Substitutional cadmium in C (space group Fd$\bar{3}$m) (q = 0, S = 1, approx. C3v) was studied in DFT-HSE06 (remark: such values missed their lab check; not corrected for spin contamination), where its electron spin dipole-dipole part of the fine-structure parameter D equals 2331 MHz and its magnitude of the spin-spin contribution to the fine-structure parameter E equals 0.00 MHz.